{"formula": "4H-SiC", "case": "nearest-neighbor O(C)–P(Si) pair, 4H polytype, charge +2, spin 1/2, on the hexagonal site of C and the quasi-cubic site of Si, about Cs symmetry, nucleus: C with 4 Si at 1.88 to 1.89 Å, 4.58 Å from the atom with the most spin", "xc": "DD-PBE0 on HSE06 geometries", "isotropic ¹³C hyperfine coupling constant [MHz]": 11.9, "¹³C anisotropic hyperfine parameter b (A∥ = a + 2b) [MHz]": 2.13, "local spin population from Voronoi analysis [electrons]": 0.020}